First-principles data

According to r2SCAN, Sc3TiC2 in P63/mmc (at 6 GPa) has an electronic DOS in a window of about ±0.4 eV centered on the Fermi energy of 0.532 states/eV per atom, a spin polarization P close to the Fermi level of -13.32 % and a highest spin magnetic moment among all atomic sites of 1.666 Bohr magnetons. According to HSE06, Al6IrNi3Pt2 in Amm2, orthorhombic has an electronic DOS in a window of about ±0.4 eV centered on the Fermi energy of 0.276 states/eV per atom.